Calculated properties

monoclinic Si$_{10}$GeC (Cm, no. 8); HSE; enthalpy of formation: 0.15 eV per atom
tetragonal ordered NaBa$_{0.5}$Sr$_{0.5}$P (P$\bar{4}$m2, no. 115); N12; enthalpy of formation: -0.58 eV per atom
TiV2CN2 (P3m1); BEEF-vdW; enthalpy of formation: -0.79 eV per atom
tetragonal Ti$_3$Nb$_3$C$_4$N$_2$ (P4mm, no. 99); GGA-PBEsol; enthalpy of formation: -1.06 eV per atom